compound & system & functional & remark & result \\
\hline
gas-phase reaction AlMe2(OtBu) → AlMe2(OH) + Me2C=CH2 & - & ωB97M-V//PBE0-D3(BJ) & not checked against measurements & enthalpy of activation, ΔH‡, at T = 298 K for one step 254.7 kJ mol⁻¹; single-step barrier height in Gibbs free energy at 298 K and 1 bar 252 kJ mol⁻¹; single-step barrier height in Gibbs free energy at 500 K and 1 bar 251 kJ mol⁻¹; single-step barrier height in Gibbs free energy at 700 K and 1 bar 249 kJ mol⁻¹ \\
tetragonal P42/nmc Hf$_{0.5}$Zr$_{0.5}$O$_2$ with Ca substituting 6.25% of the cation sites and charge-compensating vacancies on 3.12% of the O sites & cell and ions relaxed to zero stress, single Hf$_{15}$Zr$_{15}$Ca$_2$O$_{62}$ SQS cell & PBEsol & not checked against measurements; the tetragonal cell is distorted, and is tetragonal only on average & shortest axis of the pseudocubic unit cell 5.094 Å; intermediate axis length of the pseudocubic unit cell 5.098 Å; longest pseudocubic axis 5.139 Å \\